First-principles data

When the etch step (*O)2SiF2 + HCl(g) → (*O)SiClF2 + *OH (HCl breaking the Si-O back bond; once the site has reacted with 2 HF) on bare siloxane-reconstructed α-quartz SiO2(0001) (simulation box with 1.44 nm² in-plane area) is calculated with r²SCAN+rVV10 (remark: not checked against measurements), the energy change on adsorption of the intact reactant (negative if bound) is -0.24 eV, the energy of reaction (infinitely separated reactants to product) is 0.16 eV and the reaction energy ΔE at the best site identified (product minus isolated reactants) is -0.08 eV.